Simulation summary

Crystal; Functional; Net magnetic moment [μB/atom]
orthorhombic Mo2C; r2SCAN meta-GGA; 0.00